First-principles data

[r2SCAN] Ho6RhAu2 (P-62m, hexagonal): average volume per atom = 25.1 Å3/atom
[r2SCAN] ReRu2B3 (I41md): formation energy from the elements = -0.32 eV atom⁻¹
[PBEsol] Co3PtH (Pm-3m): calculated density = 12.82 g/cc, DOS at the Fermi level = 0.87 per eV per atom
[r2SCAN+rVV10] W2CoB2 (Immm, orthorhombic): magnetic moment = 0.00 μB/atom
[PBE] shandite-type Co3InSnS2: average volume per atom = 15.8 Å3/atom
[r2SCAN] LuCrF5 (P4/mmm, tetragonal): formation energy from the elements = -3.58 eV atom⁻¹
[r2SCAN] Ta3V2WSi (Cmm2): magnetic moment = 0.00 μB/atom
[PBE] Mg2MnAs2 (Ibam): average volume per atom = 19.4 Å3/atom
[r2SCAN+rVV10] LiFeCl4 (P-42c, tetragonal): calculated density = 2.27 g/cc, energy above the convex hull of competing phases = 17 meV per atom, E_coh = 3.43 eV atom⁻¹
[r2SCAN] anyuiite (AuPb2): calculated density = 12.92 g/cc, energy above the convex hull of competing phases = -6 meV per atom, E_coh = 3.10 eV atom⁻¹, DOS at the Fermi level = 0.34 per eV per atom
[r2SCAN] CaMg9O10 (Cmmm, orthorhombic): average volume per atom = 9.8 Å3/atom
[r2SCAN+rVV10] FeAlO2(OH)2 (Fdd2, orthorhombic): calculated density = 4.09 g/cc, energy above the convex hull of competing phases = 51 meV per atom, E_coh = 5.06 eV atom⁻¹
[HSE06] FrCsSe2 (R3m, rhombohedral): theoretical energy band gap = 2.46 eV
[r2SCAN+rVV10] CsBi2CuS4 (P-3m1, trigonal): magnetic moment = 0.00 μB/atom
[r2SCAN+rVV10] LiHo(CN2)2 (Pnma, orthorhombic): G = 13.4 GPa, elastic modulus = 36.8 GPa
[PBE] Mn3FeF10 (P-1): average volume per atom = 13.7 Å3/atom